According to hybrid DFT (HSE06), a neutral Y vacancy (V_Y) (next to 6 Sb) in Y4Sb3Bi (Pm-3m) (32-atom supercell) has a theoretical gap between filled and empty levels of 0.000 eV.
According to HSE06+D3(BJ), a neutral S vacancy (Vac_S) (site 4 of 4) in W2MoVS8 (Imm2) (24-atom supercell) has a net spin moment of the cell of 1.909 μB and a largest spin moment on one atom of 1.118 μB.
At the PET-OMat-S (machine-learned potential) level, CaRhBi (Pnma) shows a volume of 23.7 Å³/atom.
According to hybrid DFT (HSE06), CaCuO2 (Cmmm) has a volume of 11.7 Å³/atom.
According to DFT (r2SCAN), Sc2IrCo (110) (Fm-3m) (8.9 Å slab) has a density of states within about 0.2 eV of the Fermi level of 0.633 states/eV per atom, a spin polarisation near the Fermi level of -18.55 % and a largest spin moment on one atom of 1.526 μB.
At the DFT (r2SCAN) level, wolframite InNbO4 shows a shear modulus (Hill average) of 68.42 GPa, a Young's modulus (Hill average) of 182.4 GPa, a Poisson's ratio (Hill average) of 0.333, a longitudinal speed of sound in a polycrystal of 6.640 km/s, a transverse speed of sound in a polycrystal of 3.322 km/s and an elastic Debye temperature of 482.9 K.
At the PET-MAD-S 1.6 (machine-learned potential) level, Sc2Te3 (010) (C2/m) (6.1 Å slab) shows a surface energy of 0.40 J/m2.
At the hybrid DFT (HSE06) level, a neutral Y vacancy (next to 3 S and 3 Se) in Y6Se2S3 (P-1) (33-atom cell) shows a density of states within about 0.4 eV of the Fermi level of 0.498 states/eV per atom.
According to r2SCAN+D3(BJ), Bi replacing Zr (Bi_Zr) (site 2 of 3) in Zr3S2Te4 (P3m1) (1-in-12 replacement) has a lattice constant a of 3.905 Å, a lattice constant c of 19.52 Å, a mean distance from the doped site to its 6 nearest neighbours of 3.030 Å and a change in volume per atom of 1.901 %.
At the DFT (r2SCAN) level, Pb5S2SeTe2 (010) (C2/m) (8.7 Å slab) shows a surface energy of 0.26 J/m2.
At the GW (G₀W₀@r2SCAN) level, Al2B3P4As (R3m) shows a theoretical widest gap near the Fermi level of 1.297 eV and a theoretical gap between filled and empty levels of 1.297 eV.
At the r2SCAN+rVV10 level, the (010) surface of Cr5Fe3 (Cmmm) (7.9 Å film) (remark: doubtful: the cells may be in different spin or electronic states, so their differences needn't come from the stated change) shows a work function of 4.96 eV.
According to WC, Rb2RuCl5Br (100) (I4mm) (10.6 Å slab) has a density of states within about 0.2 eV of the Fermi level of 0.739 states/eV per atom, a spin polarisation near the Fermi level of -99.99 % and a largest spin moment on one atom of 1.447 μB.
According to DFT (PBEsol), Zr3Fe (110) (P4/mmm) (9.0 Å slab) has a mean distance to the nearest neighbour of 2.670 Å, a distance between the film's outermost nuclei of 6.713 Å and a shortest distance between two atoms of 2.518 Å.
At the WC level, Ti5Ge (Cmmm) shows a density of states within about 0.2 eV of the Fermi level of 1.123 states/eV per atom.
At the hybrid DFT (HSE06) level, Cl replacing Se (Cl_Se) (site 2 of 3) in SnGeSeTe (P3m1) (1-in-9 replacement) shows a theoretical widest gap near the Fermi level of 0.525 eV and a theoretical gap between filled and empty levels of 0.000 eV.
At the hybrid DFT (HSE06) level, BaIrGa2 (10-10) (P63/mmc) (11.1 Å slab) shows a work function of 3.08 eV.
According to optB88-vdW, the (010) surface of Sr2AgZn (Amm2) (9.1 Å film) has a work function of 1.87 eV.
At the PBEsol+SOC level, the (110) surface of Hf2VPt (P4/mmm) (9.2 Å film) (remark: doubtful: the run may have ended in a false, metastable or unconverged electronic or spin state) shows a work function of 4.27 eV.
According to r2SCAN+SOC, neutral interstitial Rh (Rh_i) in LaRh2CoGa4 (R-3m) (32-atom supercell) has a density of states within about 0.4 eV of the Fermi level of 0.485 states/eV per atom.
At the DFT (PBEsol) level, a neutral interstitial O atom (O_i) in Zr5N2 (P-1) (28-atom supercell) shows a density of states within about 0.4 eV of the Fermi level of 0.672 states/eV per atom.
According to r2SCAN+SOC, Ta3NbP4 (100) (Imm2) (8.2 Å slab) has a work function of 4.17 eV.
According to DFT (PBEsol), GeO2 (110) (C2/m) (11.3 Å slab) has an ionization potential of 7.16 eV.
At the hybrid DFT (HSE06) level, Zn replacing Sn (Zn_Sn) (next to 6 Pd and 3 Pt) in PdPtSn (P-62m) (1-in-9 replacement) (remark: doubtful: it includes the strain energy of another functional's geometry) shows a substitution energy of 0.68 eV.
At the DFT (r2SCAN) level, Au substituting for Hg in Cd3HgS3Se (Cm) (1 in 4) shows a substitution energy of 1.40 eV.
At the DFT (PBEsol) level, Mg3Zn3S5Se (010) (Cm) (11.8 Å slab) shows an electron affinity of 3.50 eV.
According to PET-MAD-S 1.6 (machine-learned potential), Ba2PdGe (R3m) has a volume of 39.3 Å³/atom.
At the DFT (r2SCAN) level, neutral Al on the Cu site (Al_Cu) (next to 8 Pt and 4 Ru) in RuPt4Cu2Al (P4/mmm) (32-atom supercell, referenced to the pure elements) shows a formation energy of -1.98 eV.
At the hybrid DFT (HSE06) level, SrCaO2 (110) (P4/mmm) (22.3 Å slab) shows a surface energy of 0.54 J/m2.
According to hybrid DFT (HSE06), TiF2 (Fm-3m) has a magnetic moment of 0.67 μB/atom.
According to HSE12, La2Au6Al (11-20) (P-3m1) (12.5 Å slab) has a density of states within about 0.2 eV of the Fermi level of 0.334 states/eV per atom.
At the PET-OMAD-S (machine-learned potential) level, Ta3W5 (R32) shows a bulk modulus of 258 GPa.